First-principles data

N at the Σ5 (210)[001] symmetric tilt grain boundary of Rh (fcc), 1.24 solute atoms/nm² by PBEsol (remark: the same calculation in r2SCAN missed its lab check) -> minimum segregation energy over all sites, relative to the most stable bulk Rh site (negative if bound) -1.23 eV